{"formula": "clean Si(111)-2×2 with adatoms", "case": "band of the rock of SiH2 bonded to C and Si (mixed with the motion of the slab's own bonds; one mode per cell) at the reacting site after the step SiH3CH3(g) → SiH2CH3* + H* (at an adatom and the nearest rest atom (bare Si and bare Si)), 1.5 nm² cell", "xc": "DFT-PBEsol", "remark": "not checked against measurements; the product may have lower forms; rough, from few k-points", "absolute IR intensity A per cell (E ∥ surface, both directions summed) [km/mol]": 1.1}
{"formula": "amorphous SiO2 surface model (OH coverage = 4.1 nm⁻²)", "case": "band of the C-H stretch of CH2 bonded to C and N (the lower in wavenumber of 2 such; one mode per cell) at the reacting site before the step O-H* + O-Hf(NEtMe)3* → (O)2Hf(NEtMe)2* + HNEtMe (earlier: Hf(NEtMe)4 binds at O-H and loses NEtMe as HNEtMe), lateral cell size 1.5 nm²", "xc": "DFT-PBEsol", "remark": "not checked against measurements; one small patch, and a learned potential made the glass", "infrared band strength per cell for out-of-plane polarisation [km/mol]": 3.9}
{"formula": "NH2/NH-terminated β-Si3N4(0001) (6.0 NH2 nm⁻², 6.0 NH nm⁻²)", "case": "band of the rock of NH2 bonded to Si (5 modes per cell) at the reacting site before the step N-H* + Hf(NEtMe)4 → N-Hf(NEtMe)3* + HNEtMe, lateral cell size 1.5 nm²", "xc": "DFT-PBEsol", "remark": "not checked against measurements", "infrared band strength per cell for out-of-plane polarisation [km/mol]": 3.0}
{"formula": "amorphous HfO2 surface model (OH coverage = 6.7 nm⁻²)", "case": "band of the O-H stretch of hydrogen-bonded OH bonded to two Hf (the higher in wavenumber of 2 such; one mode per cell), lateral cell size 1.2 nm²", "xc": "rev-vdW-DF2", "remark": "not checked against measurements; one small patch, and a learned potential made the glass", "infrared band strength per cell for out-of-plane polarisation [km/mol]": 9.4}